compound	case	method	remark	energy shift of the bands in cation layer 1 upon defect formation (EF set to zero) [eV]	energy shift of the bands in cation layer 2 upon defect formation (EF set to zero) [eV]	energy shift of the bands in cation layer 3 upon defect formation (EF set to zero) [eV]	energy shift of the bands in cation layer 4 upon defect formation (EF set to zero) [eV]	energy shift of the bands in cation layer 5 upon defect formation (EF set to zero) [eV]	energy shift of the bands in cation layer 6 upon defect formation (EF set to zero) [eV]
wurtzite-phase AlN(0001) layer between two aluminum (111) contacts held at the same potential	8 cation planes thick, fcc Al strained to fit the film, abrupt single-domain model, polarized from bottom to top, with one N vacancy in the layer of cation plane 4 from the bottom, one per 58 Å², neutral cell, planes counted from the interface that the polarization points away from	r2SCAN+rVV10	not checked against measurements; an electrode reconstructed	-0.43	-0.84	-1.22	-1.52	-1.08	-0.73